Relaxed structures from a DFT study of OH adsorbed on Rh(111) precovered with 1.3 hfac per nm²

They can include metastable forms and reference structures, such as a clean host or a free molecule. Learned potentials proposed many of the starting structures, and made any amorphous part.

A slab (C10F12H3O5Rh100), relaxed in rev-vdW-DF2 with the first 50 atoms held:
130
Lattice="13.4753 0 0 -6.7377 11.67 0 0 0 25" pbc="T T F"
Rh 0 1.556 6
Rh 2.695 1.556 6
Rh 5.39 1.556 6
Rh 8.085 1.556 6
Rh 10.78 1.556 6
Rh -1.347 3.89 6
Rh 1.348 3.89 6
Rh 4.043 3.89 6
Rh 6.738 3.89 6
Rh 9.433 3.89 6
Rh -2.695 6.224 6
Rh 0 6.224 6
Rh 2.695 6.224 6
Rh 5.39 6.224 6
Rh 8.085 6.224 6
Rh -4.043 8.558 6
Rh -1.347 8.558 6
Rh 1.348 8.558 6
Rh 4.043 8.558 6
Rh 6.738 8.558 6
Rh -5.39 10.892 6
Rh -2.695 10.892 6
Rh 0 10.892 6
Rh 2.695 10.892 6
Rh 5.39 10.892 6
Rh 1.348 0.778 8.2
Rh 4.043 0.778 8.2
Rh 6.738 0.778 8.2
Rh 9.433 0.778 8.2
Rh 12.128 0.778 8.2
Rh 0 3.112 8.2
Rh 2.695 3.112 8.2
Rh 5.39 3.112 8.2
Rh 8.085 3.112 8.2
Rh 10.78 3.112 8.2
Rh -1.347 5.446 8.2
Rh 1.348 5.446 8.2
Rh 4.043 5.446 8.2
Rh 6.738 5.446 8.2
Rh 9.433 5.446 8.2
Rh -2.695 7.78 8.2
Rh 0 7.78 8.2
Rh 2.695 7.78 8.2
Rh 5.39 7.78 8.2
Rh 8.085 7.78 8.2
Rh -4.043 10.114 8.2
Rh -1.347 10.114 8.2
Rh 1.348 10.114 8.2
Rh 4.043 10.114 8.2
Rh 6.738 10.114 8.2
Rh 1.351 2.331 10.338
Rh 2.688 4.673 10.345
Rh 5.391 4.676 10.349
Rh -2.703 9.329 10.347
Rh 5.386 0 10.351
Rh 8.093 0.002 10.354
Rh 10.803 0.004 10.431
Rh -1.335 2.317 10.376
Rh 4.014 2.323 10.391
Rh 6.736 2.338 10.352
Rh 9.445 2.339 10.389
Rh -0.028 4.66 10.388
Rh 8.083 4.676 10.361
Rh 10.768 4.655 10.377
Rh -1.356 6.994 10.354
Rh 1.336 7.003 10.358
Rh 4.051 7.013 10.357
Rh 6.761 7.002 10.425
Rh 9.429 6.994 10.366
Rh -0.031 9.322 10.395
Rh 2.696 9.346 10.361
Rh 5.398 9.341 10.376
Rh 8.077 9.309 10.397
Rh -4.046 11.661 10.352
Rh 6.739 11.656 10.355
Rh 8.055 1.539 12.523
Rh 0.049 1.609 12.5
Rh 5.386 1.566 12.519
Rh 1.369 3.947 12.509
Rh 4.034 3.914 12.52
Rh 6.694 3.881 12.512
Rh 9.38 3.908 12.528
Rh 0.015 6.225 12.524
Rh 2.7 6.24 12.52
Rh 5.364 6.219 12.527
Rh -4.025 8.626 12.532
Rh 1.329 8.566 12.525
Rh 4.002 8.553 12.521
Rh -5.355 10.895 12.547
Rh -2.659 10.939 12.508
Rh 0.009 10.909 12.527
Rh 2.681 10.909 12.536
Rh 2.687 1.586 12.596
Rh 10.794 1.572 12.591
Rh -1.338 3.875 12.586
Rh -2.655 6.217 12.562
Rh -1.364 8.574 12.604
Rh 6.739 8.566 12.575
Rh 8.093 6.22 12.758
Rh 5.401 10.898 12.752
O 1.254 1.308 14.234
O 11.491 2.699 14.211
O -2.804 8.303 14.241
O 9.154 4.183 14.544
C -3.005 6.941 14.479
C -5.687 11.614 14.467
O 6.451 8.873 14.564
H 10.765 3.183 14.674
C 8.47 5.307 14.747
C 9.015 6.632 14.675
C 6.331 11.32 14.665
C 5.777 9.998 14.753
H 12.5 0.464 15.132
H 8.43 7.432 15.149
F 6.548 3.982 15.285
F 3.829 8.717 15.304
F -3.446 11.432 15.32
F -0.776 6.835 15.373
C -2.071 6.51 15.624
C -4.749 11.165 15.602
C 7.253 5.088 15.657
F 6.401 6.133 15.674
C 4.56 9.805 15.67
F 3.729 10.872 15.688
F -2.116 5.187 15.877
F -4.847 9.853 15.882
F 1.685 0.175 16.737
F -2.427 7.153 16.764
F 7.675 4.877 16.924
F 4.982 9.592 16.936

A slab (C10F12H3O5Rh100), relaxed in rev-vdW-DF2 with the first 50 atoms held:
130
Lattice="13.4753 0 0 -6.7377 11.67 0 0 0 25" pbc="T T F"
Rh 0 1.556 6
Rh 2.695 1.556 6
Rh 5.39 1.556 6
Rh 8.085 1.556 6
Rh 10.78 1.556 6
Rh -1.347 3.89 6
Rh 1.348 3.89 6
Rh 4.043 3.89 6
Rh 6.738 3.89 6
Rh 9.433 3.89 6
Rh -2.695 6.224 6
Rh 0 6.224 6
Rh 2.695 6.224 6
Rh 5.39 6.224 6
Rh 8.085 6.224 6
Rh -4.043 8.558 6
Rh -1.347 8.558 6
Rh 1.348 8.558 6
Rh 4.043 8.558 6
Rh 6.738 8.558 6
Rh -5.39 10.892 6
Rh -2.695 10.892 6
Rh 0 10.892 6
Rh 2.695 10.892 6
Rh 5.39 10.892 6
Rh 1.348 0.778 8.2
Rh 4.043 0.778 8.2
Rh 6.738 0.778 8.2
Rh 9.433 0.778 8.2
Rh 12.128 0.778 8.2
Rh 0 3.112 8.2
Rh 2.695 3.112 8.2
Rh 5.39 3.112 8.2
Rh 8.085 3.112 8.2
Rh 10.78 3.112 8.2
Rh -1.347 5.446 8.2
Rh 1.348 5.446 8.2
Rh 4.043 5.446 8.2
Rh 6.738 5.446 8.2
Rh 9.433 5.446 8.2
Rh -2.695 7.78 8.2
Rh 0 7.78 8.2
Rh 2.695 7.78 8.2
Rh 5.39 7.78 8.2
Rh 8.085 7.78 8.2
Rh -4.043 10.114 8.2
Rh -1.347 10.114 8.2
Rh 1.348 10.114 8.2
Rh 4.043 10.114 8.2
Rh 6.738 10.114 8.2
Rh 5.385 0.001 10.349
Rh 8.091 -0.001 10.348
Rh 1.352 2.329 10.345
Rh 6.735 2.336 10.348
Rh -0.008 4.668 10.347
Rh 2.698 4.669 10.346
Rh -2.704 9.33 10.348
Rh -1.336 2.317 10.386
Rh 4.033 2.31 10.431
Rh 9.421 2.329 10.42
Rh 10.757 4.65 10.368
Rh 5.396 4.673 10.352
Rh 8.086 4.673 10.371
Rh -1.352 7.002 10.352
Rh 1.342 7.012 10.352
Rh 4.055 7.01 10.355
Rh 6.762 7 10.424
Rh 9.43 6.994 10.362
Rh -0.033 9.347 10.434
Rh 2.695 9.339 10.354
Rh 5.403 9.337 10.377
Rh 8.077 9.309 10.4
Rh -4.049 11.662 10.354
Rh 4.067 11.653 10.39
Rh 6.738 11.659 10.361
Rh 8.107 1.563 12.549
Rh 10.791 1.551 12.522
Rh -1.335 3.914 12.515
Rh 4.032 3.919 12.523
Rh 6.703 3.915 12.51
Rh 1.352 3.951 12.506
Rh 0.023 6.227 12.513
Rh 2.699 6.239 12.521
Rh 5.364 6.222 12.526
Rh 4.009 8.548 12.518
Rh -4.029 8.621 12.538
Rh 1.337 8.556 12.525
Rh -2.693 10.92 12.504
Rh 2.713 10.877 12.522
Rh 0 1.645 12.552
Rh 2.667 1.587 12.599
Rh 5.346 1.588 12.563
Rh 9.442 3.882 12.585
Rh -2.652 6.204 12.55
Rh -1.37 8.566 12.607
Rh 6.74 8.564 12.577
Rh -5.366 10.899 12.55
Rh 0.011 10.87 12.563
Rh 8.105 6.214 12.748
Rh 5.403 10.91 12.769
O 6.732 0.804 14.001
O 1.248 1.31 14.245
O -2.796 8.276 14.252
C -3.004 6.913 14.469
C -5.686 11.612 14.471
O 9.132 4.17 14.569
O 6.446 8.868 14.569
C 9.013 6.619 14.666
C 6.334 11.314 14.681
C 8.46 5.296 14.755
C 5.775 9.994 14.76
H 6.753 0.845 14.976
H 8.439 7.425 15.142
H 12.512 0.445 15.18
F 6.534 3.981 15.304
F 3.83 8.712 15.327
F -3.44 11.436 15.32
F -0.792 6.876 15.397
C -2.06 6.427 15.585
C -4.746 11.164 15.603
F -2.006 5.086 15.692
C 7.239 5.095 15.665
F 6.385 6.137 15.664
C 4.56 9.802 15.68
F 3.724 10.87 15.694
F -4.837 9.851 15.88
F 1.692 0.171 16.742
F -2.479 6.915 16.782
F 7.653 4.899 16.937
F 4.985 9.602 16.948

A slab (C10F12H3O5Rh100), relaxed in rev-vdW-DF2 with the first 50 atoms held:
130
Lattice="13.4753 0 0 -6.7377 11.67 0 0 0 25" pbc="T T F"
Rh 0 1.556 6
Rh 2.695 1.556 6
Rh 5.39 1.556 6
Rh 8.085 1.556 6
Rh 10.78 1.556 6
Rh -1.347 3.89 6
Rh 1.348 3.89 6
Rh 4.043 3.89 6
Rh 6.738 3.89 6
Rh 9.433 3.89 6
Rh -2.695 6.224 6
Rh 0 6.224 6
Rh 2.695 6.224 6
Rh 5.39 6.224 6
Rh 8.085 6.224 6
Rh -4.043 8.558 6
Rh -1.347 8.558 6
Rh 1.348 8.558 6
Rh 4.043 8.558 6
Rh 6.738 8.558 6
Rh -5.39 10.892 6
Rh -2.695 10.892 6
Rh 0 10.892 6
Rh 2.695 10.892 6
Rh 5.39 10.892 6
Rh 1.348 0.778 8.2
Rh 4.043 0.778 8.2
Rh 6.738 0.778 8.2
Rh 9.433 0.778 8.2
Rh 12.128 0.778 8.2
Rh 0 3.112 8.2
Rh 2.695 3.112 8.2
Rh 5.39 3.112 8.2
Rh 8.085 3.112 8.2
Rh 10.78 3.112 8.2
Rh -1.347 5.446 8.2
Rh 1.348 5.446 8.2
Rh 4.043 5.446 8.2
Rh 6.738 5.446 8.2
Rh 9.433 5.446 8.2
Rh -2.695 7.78 8.2
Rh 0 7.78 8.2
Rh 2.695 7.78 8.2
Rh 5.39 7.78 8.2
Rh 8.085 7.78 8.2
Rh -4.043 10.114 8.2
Rh -1.347 10.114 8.2
Rh 1.348 10.114 8.2
Rh 4.043 10.114 8.2
Rh 6.738 10.114 8.2
Rh 1.347 2.329 10.345
Rh -0.006 4.668 10.349
Rh 2.697 4.672 10.343
Rh 5.395 4.672 10.346
Rh -1.349 6.996 10.349
Rh -2.703 9.329 10.344
Rh 5.384 0.004 10.351
Rh 8.091 0.001 10.351
Rh -1.334 2.317 10.388
Rh 4.011 2.345 10.435
Rh 6.736 2.338 10.353
Rh 9.442 2.342 10.385
Rh 8.086 4.673 10.372
Rh 10.762 4.656 10.366
Rh 1.367 6.995 10.392
Rh 4.058 7.01 10.35
Rh 9.426 6.993 10.363
Rh -0.03 9.319 10.393
Rh 2.697 9.338 10.354
Rh 5.402 9.337 10.378
Rh 8.075 9.303 10.402
Rh -4.047 11.666 10.355
Rh 4.067 11.654 10.392
Rh 6.739 11.657 10.361
Rh 6.747 6.987 10.457
Rh 8.075 1.538 12.522
Rh 5.389 1.556 12.525
Rh 10.785 1.553 12.521
Rh -1.346 3.91 12.516
Rh 1.324 3.929 12.502
Rh 6.735 3.859 12.512
Rh -2.651 6.208 12.547
Rh 0.016 6.232 12.515
Rh 5.398 6.234 12.544
Rh -4.02 8.629 12.537
Rh 1.327 8.574 12.521
Rh 4.004 8.594 12.515
Rh -2.663 10.935 12.507
Rh 0.01 10.913 12.527
Rh 2.677 10.904 12.526
Rh -0.004 1.635 12.552
Rh 2.665 1.58 12.601
Rh 4.038 3.872 12.559
Rh 9.442 3.878 12.583
Rh 2.662 6.265 12.557
Rh -1.369 8.577 12.6
Rh 6.745 8.565 12.578
Rh -5.363 10.897 12.553
Rh 8.107 6.214 12.755
Rh 5.4 10.912 12.771
O 4.028 5.472 13.998
O 1.24 1.301 14.249
O -2.782 8.284 14.247
C -2.985 6.92 14.465
C -5.694 11.604 14.476
O 9.148 4.172 14.569
O 6.444 8.86 14.566
C 9.034 6.622 14.668
C 6.325 11.306 14.684
C 8.485 5.299 14.766
C 5.77 9.984 14.76
H 4.096 5.518 14.97
H 8.46 7.428 15.143
H 12.503 0.434 15.187
F 6.518 4.036 15.309
F 3.831 8.686 15.309
F -3.454 11.438 15.335
F -0.768 6.88 15.383
C -2.038 6.438 15.579
C -4.755 11.157 15.61
F -1.988 5.096 15.691
C 7.285 5.095 15.701
C 4.558 9.779 15.679
F 3.72 10.838 15.71
F 6.471 6.172 15.784
F -4.842 9.841 15.881
F 1.669 0.156 16.75
F -2.447 6.932 16.776
F 7.727 4.82 16.947
F 4.984 9.556 16.943

A slab (C10F12H3O5Rh100), relaxed in rev-vdW-DF2 with the first 50 atoms held:
130
Lattice="13.4753 0 0 -6.7377 11.67 0 0 0 25" pbc="T T F"
Rh 0 1.556 6
Rh 2.695 1.556 6
Rh 5.39 1.556 6
Rh 8.085 1.556 6
Rh 10.78 1.556 6
Rh -1.347 3.89 6
Rh 1.348 3.89 6
Rh 4.043 3.89 6
Rh 6.738 3.89 6
Rh 9.433 3.89 6
Rh -2.695 6.224 6
Rh 0 6.224 6
Rh 2.695 6.224 6
Rh 5.39 6.224 6
Rh 8.085 6.224 6
Rh -4.043 8.558 6
Rh -1.347 8.558 6
Rh 1.348 8.558 6
Rh 4.043 8.558 6
Rh 6.738 8.558 6
Rh -5.39 10.892 6
Rh -2.695 10.892 6
Rh 0 10.892 6
Rh 2.695 10.892 6
Rh 5.39 10.892 6
Rh 1.348 0.778 8.2
Rh 4.043 0.778 8.2
Rh 6.738 0.778 8.2
Rh 9.433 0.778 8.2
Rh 12.128 0.778 8.2
Rh 0 3.112 8.2
Rh 2.695 3.112 8.2
Rh 5.39 3.112 8.2
Rh 8.085 3.112 8.2
Rh 10.78 3.112 8.2
Rh -1.347 5.446 8.2
Rh 1.348 5.446 8.2
Rh 4.043 5.446 8.2
Rh 6.738 5.446 8.2
Rh 9.433 5.446 8.2
Rh -2.695 7.78 8.2
Rh 0 7.78 8.2
Rh 2.695 7.78 8.2
Rh 5.39 7.78 8.2
Rh 8.085 7.78 8.2
Rh -4.043 10.114 8.2
Rh -1.347 10.114 8.2
Rh 1.348 10.114 8.2
Rh 4.043 10.114 8.2
Rh 6.738 10.114 8.2
Rh 12.12 2.326 10.344
Rh -2.69 9.33 10.341
Rh -1.348 11.668 10.347
Rh 10.761 0.007 10.402
Rh 1.343 2.33 10.354
Rh 4.038 2.334 10.351
Rh 6.742 2.337 10.353
Rh 9.436 2.343 10.389
Rh -0.023 4.657 10.385
Rh 2.694 4.679 10.35
Rh 5.39 4.689 10.354
Rh 8.083 4.679 10.361
Rh 10.768 4.656 10.378
Rh -1.351 6.992 10.354
Rh 1.343 7 10.362
Rh 4.045 7.036 10.397
Rh 6.754 7.005 10.426
Rh 9.433 6.99 10.36
Rh -5.378 9.32 10.372
Rh -0.02 9.318 10.397
Rh 2.7 9.337 10.377
Rh 5.388 9.336 10.364
Rh -4.072 11.652 10.394
Rh 1.362 11.659 10.381
Rh 6.729 11.666 10.352
Rh 0.057 1.563 12.507
Rh 2.702 1.561 12.525
Rh 5.388 1.564 12.517
Rh 8.05 1.551 12.519
Rh 1.373 3.897 12.521
Rh 4.03 3.887 12.519
Rh 6.693 3.878 12.513
Rh 9.383 3.905 12.534
Rh 0.02 6.198 12.523
Rh 2.702 6.213 12.535
Rh 5.375 6.219 12.53
Rh 1.316 8.535 12.524
Rh 6.798 8.539 12.533
Rh -3.999 8.609 12.516
Rh -2.673 10.941 12.511
Rh -0.014 10.909 12.522
Rh 10.8 1.578 12.585
Rh -1.324 3.863 12.576
Rh -2.653 6.206 12.556
Rh -1.357 8.569 12.602
Rh -5.394 10.879 12.59
Rh 2.695 10.915 12.585
Rh 5.404 10.934 12.556
Rh 8.094 6.214 12.76
Rh 4.051 8.568 12.753
O 11.528 2.706 14.189
O -2.8 8.288 14.238
O 7.132 9.759 14.251
C -3.004 6.922 14.473
C 5.853 10.275 14.475
O 9.129 4.173 14.55
O 2.798 10.494 14.564
H 10.811 3.171 14.683
C 9.016 6.626 14.673
C 4.861 9.17 14.67
C 8.461 5.305 14.753
C 3.442 9.356 14.759
H 8.45 7.433 15.158
H 5.264 8.28 15.168
F 6.512 4.028 15.32
F 1.363 8.332 15.332
F 0.108 0.608 15.351
F -0.776 6.729 15.352
C -2.082 6.479 15.621
C 5.932 11.307 15.615
C 7.252 5.108 15.678
F 6.422 6.182 15.707
F 3.167 7.138 15.677
C 2.671 8.399 15.68
F 11.494 0.226 15.875
F -2.193 5.167 15.913
F -2.395 7.17 16.746
F 6.34 10.684 16.754
F 7.683 4.896 16.94
F 2.727 8.855 16.95
